At the PET-MAD-S 1.6+D3(BJ) (machine-learned potential) level, In2GaAl2N5 [Imm2] shows a volume of 12.4 Å³ per atom.
According to hybrid DFT (HSE06), Pb2ZnO3 [Immm] has a calculated smallest direct gap of 1.547 eV.
At the hybrid DFT (HSE06) level, RbSbF6 [Fm-3m] (on the lattice of CsSbF6) shows a mean distance to the nearest neighbour of 2.038 Å.
At the DFT-LDA level, Sc2SbBi [P63/mmc] (+0.5% biaxial strain in the (0001) plane) shows a density of states within about 0.2 eV of the Fermi level of 0.240 states/eV per atom, an energy relative to the unstrained cell of 0.422 meV/atom and a mean in-plane stress, positive in tension of 0.519 GPa.
According to r²SCAN+D3(BJ)-ATM, Hf2ZrTe5Se [Cm] has an energy of formation of -1.10 eV per atom.
At the hybrid DFT (HSE06) level, BaSrAgBi [F-43m] ((111)-plane biaxial strain: +4.5%, cell clamped out of plane) shows a mean distance to the nearest neighbour of 3.561 Å, a shortest distance from Ag to its first shell of neighbours of 3.537 Å and a longest distance from Ag to its first shell of neighbours of 3.734 Å.
According to hybrid DFT (HSE06), cubic double perovskite strontium aluminum niobate has an energy of formation of -3.10 eV per atom.
At the hybrid DFT (HSE06) level, Hf2Mn [I4/mmm] shows a lowest optical phonon at the zone centre (negative if imaginary) of 99.53 cm⁻¹.
According to DFT-LDA, SrZrP2O8 [C2/m] (remark: doubtful: it includes the strain energy of another functional's geometry) has an energy of formation of -3.12 eV per atom.
At the r²SCANh level, Sr3Mg2As4 [C2/m] shows a volume of 26.5 Å³ per atom.
At the WC level, CdSb2 [I4122] (ε_biax = +1.5% in the (110) plane) shows a density of states within about 0.2 eV of the Fermi level of 0.161 states/eV per atom.
According to GFN1-xTB (tight binding), InGa5B2P8 [R3m] has a volume of 20.2 Å³ per atom.
At the MACE-MPA-0 (machine-learned potential) level, In2CuGa3O6 [C2/m] (ε_biax = +1.5% in the (001) plane) (remark: without LO-TO splitting) shows a top optical phonon of 575 cm⁻¹.
According to MACE-MPA-0 (machine-learned potential), SrCoSi [P4/nmm] has an elastic constant C44 of 20.76 GPa, a Poisson's ratio (Hill average) of 0.257, a longitudinal speed of sound in a polycrystal of 4.201 km/s, a transverse speed of sound in a polycrystal of 2.401 km/s and an elastic Debye temperature of 281.0 K.
According to r²SCAN+D3(BJ), CsRbAg2Se2 [P4mm] (remark: without LO-TO splitting) has a top optical phonon of 138 cm⁻¹.
At the rVV10 level, Ge2MnSe4 [R-3m] (at 1 GPa) shows a net moment of 0.40 μB per atom.